Within r²SCAN on HSE06 geometries, Ir on In's site in bixbyite In2O3 [Ia-3] (charge +2, spin 1, on the In site with 6 O at a mean 2.18 Å, about Ci symmetry, nucleus: In with 6 O at 2.10 to 2.37 Å, 3.37 Å from the atom with the most spin, mean of 2 alike) (remark: the isotropic part lacks core polarization) is found to have an isotropic part of the ¹¹⁵In hyperfine interaction of 51.7 MHz and an axial component of the ¹¹⁵In hyperfine tensor, (A∥ − a_iso)/2 of 4.03 MHz.
Within HSE06, the complex formed by a phosphorus-on-indium antisite and a phosphorus-on-indium antisite in cubic InP [F4̄3m] (charge -1, spin 1/2, about C1 symmetry, nucleus: In with 4 P at 2.55 to 2.57 Å, 3.74 Å from the atom with the most spin) (remark: this charge is never the stable one; the isotropic part lacks core polarization) is found to have an isotropic part of the ¹¹⁵In hyperfine interaction of 214 MHz and an axial component of the ¹¹⁵In hyperfine tensor, (A∥ − a_iso)/2 of 6.56 MHz.
The complex formed by a zinc-on-gallium antisite and an oxygen vacancy defect in ZnGaInO₄ [P2/m] (Ga and Zn ordered in rows, charge 0, spin 1/2, on the O site with 2 Ga and 2 Zn at a mean 1.99 Å, about Cs symmetry, nucleus: In with 6 O at 2.15 to 2.23 Å, 3.56 Å from the atom with the most spin, mean of 2 alike) was studied in DD-PBE0 on HSE06 geometries (remark: this charge is never the stable one; the isotropic part lacks core polarization), where its isotropic part of the ¹¹⁵In hyperfine interaction equals 62.3 MHz and its axial component of the ¹¹⁵In hyperfine tensor, (A∥ − a_iso)/2 equals 1.21 MHz.